Calculated properties

ZrSHCl (R3m, no. 160) | HSE06+D3(BJ) | mean electron mass: 0.86 electron masses
C₁₀H₆F₆N₂O₂ (P1̄, no. 2), at 4 GPa | r2SCAN+D3(BJ) | mean electron mass: 1.76 electron masses